{"compound": "amorphous ternary oxide containing indium and zinc in a mole ratio of 5 to 1", "system": "nearest metal to an H on metal at interstitial H (charge -1)", "method": "HSE06 on r²SCAN geometries", "remark": "such values missed their lab check, which had only other elements; a learned potential made the glass; some sites include a lasting rearrangement of the glass; most sites probably have a lower form", "mean magnitude of the ¹¹⁵In quadrupolar coupling constant C_Q over 7 sites where that atom is In [MHz]": 169, "magnitude of the ¹¹⁵In NQCC C_Q, lowest of 7 In-occupied sites [MHz]": 82, "maximum magnitude of the ¹¹⁵In quadrupolar coupling constant C_Q over 7 In sites [MHz]": 228, "site-to-site variation in the absolute ¹¹⁵In quadrupole coupling constant C_Q (1σ, 7 indium sites) [MHz]": 52, "size of the quadrupole coupling C_Q of ¹¹⁵In (mean over the 3 sites where it's bonded to 4 O and 1 H) [MHz]": 161, "size of the quadrupole coupling C_Q of ¹¹⁵In (mean over the 4 sites where it's bonded to 5 O and 1 H) [MHz]": 175}